Computed values

r2SCAN+U predicts that Na5Ni2O7 (C2/m) has a volume of 14.1 Å3/atom. DFT-HSE06 gives LiHS·H2O (Cmc21) a calculated energy gap of 5.19 eV. DFT-r2SCAN gives Mn$_{6}$Ir$_{2}$N (Pmma, no. 51) a largest atomic magnetic moment of 3.81 Bohr magnetons, a spontaneous magnetization of 0.09 T, a magnitude of the spin polarisation of the Fermi-level density of states of 6 % and an energy change from FM to the most stable non-FM ordering of -291.6 meV per magnetic atom. HISS predicts that Cu$_{3}$Mg$_{4}$HfO$_{12}$ (Im-3, no. 204) has a calculated E$_{g}$ (HISS) of 2.18 eV and a calculated HISS minimum direct gap minus fundamental gap of 0.10 eV. DFT-r2SCAN gives NaGa$_{3}$P$_{2}$S$_{2}$ (P-4m2, no. 115) a formation enthalpy of -0.79 eV atom⁻¹. DFT-r2SCAN gives Fe$_{3}$Cr$_{8}$S$_{16}$ (P-4m2, no. 115) a largest atomic magnetic moment of 3.48 Bohr magnetons, a spontaneous magnetization of 0.43 T and an energy change from FM to the most stable non-FM ordering of -111 meV per magnetic atom. DFT-PBE gives HfNiAl (P-62m, no. 189) a formation enthalpy of -0.64 eV atom⁻¹. DFT-r2SCAN gives Zr$_{2}$In$_{3}$ (P4/m, no. 83) a net spin moment of 0.00 μB/atom. r2SCAN+rVV10 predicts that Cs3Ag3Bi2 (P-3m1) has a net spin moment of 0.00 μB/atom. Measurements on K2SrP4O12 (I-4) find a density of 2.838 g/cm³ (tetragonal, X-ray diffraction). DFT-r2SCAN predicts that K$_{2}$SrP$_{4}$O$_{12}$ (I-4, no. 82) has a crystallographic density D$_{x}$ of 2.85 g/cc, a signed distance to the hull of all other phases (positive above) of -13 meV per atom and a cohesive energy per atom of 5.27 eV atom⁻¹. r2SCAN+rVV10 predicts that KH4F5 (C2221) has a volume of 12.4 Å3/atom. r2SCAN+rVV10 predicts that Li$_{7}$ONS (I4mm, no. 107) has a volume of 10.0 Å3/atom. DFT-r2SCAN gives NiCoSe$_{2}$ (Pmma, no. 51) a largest atomic magnetic moment of 2.16 Bohr magnetons, a spontaneous magnetization of 0.14 T and a magnitude of the spin polarisation of the Fermi-level density of states of 10 %. DFT-HSE06 gives K4MnPd3F12 (P-1) a largest atomic magnetic moment of 4.20 Bohr magnetons and a spontaneous magnetization of 0.11 T. r2SCAN+U predicts that CsCrCl3 (Cc) has a crystallographic density D$_{x}$ of 3.49 g/cc and a signed distance to the hull of all other phases (positive above) of -19 meV per atom. DFT-r2SCAN predicts that NiCo<sub>4</sub>Pr (P-6m2) (remark: 4f moments left out) has a largest atomic magnetic moment of 1.84 Bohr magnetons, a spontaneous magnetization of 0.90 T, a magnitude of the spin polarisation of the Fermi-level density of states of 59 % and an energy change from FM to the most stable non-FM ordering of 48 meV per magnetic atom. DFT-r2SCAN predicts that Cs$_{3}$ZnCl$_{5}$ (I4/mcm, no. 140) has a crystallographic density D$_{x}$ of 3.42 g/cc, a signed distance to the hull of all other phases (positive above) of -6 meV per atom and a cohesive energy per atom of 3.16 eV atom⁻¹. DFT-HSE06 predicts that Th2SbON (I-4m2) has a calculated energy gap of 0.99 eV. r2SCAN+rVV10 predicts that NaNi$_{2}$AlO$_{6}$ (C2/m, no. 12) has a calculated energy gap of 1.43 eV. DFT-PBE gives Ba$_{2}$LuUO$_{6}$ (P2$_{1}$/c, no. 14) a volume of 16.4 Å3/atom. DFT-HSE06 gives Pb3HgBr6 (P-3m1) a calculated direct band gap of 1.21 eV. DFT-r2SCAN predicts that orthorhombic perovskite NaNiF$_{3}$ (element: Na) has an average sodium binding energy E$_{b}$ of 5.15 eV atom⁻¹, a mean deinsertion voltage from the starting composition to the Na-free host of 5.15 V, a volume change upon sodium uptake relative to the sodium-free structure of 28.2 %, an energy above competing phases after complete Na removal of 17 meV per atom and a cathode specific energy vs. Na metal of 995 Wh/kg. r2SCAN+U gives K$_{2}$FeGaO$_{4}$ (Pc, no. 7) a crystallographic density D$_{x}$ of 3.53 g/cc and a signed distance to the hull of all other phases (positive above) of 27 meV per atom. r2SCAN+rVV10 gives BaLaPS (Pnma, no. 62) a crystallographic density D$_{x}$ of 4.58 g/cc, a signed distance to the hull of all other phases (positive above) of 196 meV per atom and a cohesive energy per atom of 5.21 eV atom⁻¹.